Simulation summary

Crystal	Symmetry	Case	Method	Remark	Result
Fe2Pd7	P-62m	-	r²SCAN	-	DOS within ~0.2 eV of E_F 0.588 states/eV per atom; spin polarisation near the Fermi level -47.71 %; maximum local spin moment 3.409 Bohr magnetons
ZrCoGe	P63/mmc	-	HSE06	doubtful: a missing or small moment may come from starting with too little spin, or none	DOS within ~0.2 eV of E_F 0.566 states/eV per atom
Os3Ge	Pm-3m	constrained to the Fe3Ge lattice	MVS	-	DOS within ~0.2 eV of E_F 1.252 states/eV per atom; Fermi velocity averaged over the Fermi surface 3.733 10⁵ m/s
GeSb2Se2Te2	R-3m	-	HSE06	-	DOS within ~0.2 eV of E_F 0.429 states/eV per atom
Rb2CuNiCl6	P-3m1	-	r2SCAN+rVV10	-	DOS within ~0.2 eV of E_F 0.469 states/eV per atom; spin polarisation near the Fermi level -99.99 %; maximum local spin moment 1.578 Bohr magnetons
TaVMoGa4	I-4m2	-	HSE06	doubtful: the average over energy may be far from the value at the Fermi level itself, and can even change the other way	DOS within ~0.2 eV of E_F 0.460 states/eV per atom
Cu3In2	Fddd	-	AM05	-	DOS within ~0.2 eV of E_F 0.318 states/eV per atom
KCu4S3	P4/mmm	-	WC	-	DOS within ~0.2 eV of E_F 0.490 states/eV per atom